{"compound": "reaction [Sc(H2O)7]³⁺ + SO4²⁻ ⇌ [Sc(SO4)(H2O)5]⁺ + 2 H2O in aqueous solution", "system": "ligand, in any protonation state: sulfate", "method": "PBE0-D3(BJ)/SMD//B3LYP-D4 with no outer waters", "remark": "the same calculation in ωB97M-V/SMD missed its lab check; the method's mean absolute error on like measurements is 8.8 log units", "base-10 logarithm of the binding constant K at 25 °C": 19.2}
{"compound": "aqueous-phase ligand substitution step [Zn(H2O)6]²⁺ + C2H3N3 ⇄ [Zn(C2H3N3)(H2O)5]²⁺ + H2O", "system": "ligand, in any protonation state: 1,2,4-triazole", "method": "r2SCAN-D4/SMD//B3LYP-D4 with no outer waters", "remark": "the same calculation in ωB97M-V/SMD missed its lab check; the method's mean absolute error on like measurements is 8.8 log units", "base-10 logarithm of the binding constant K at 25 °C": 1.1}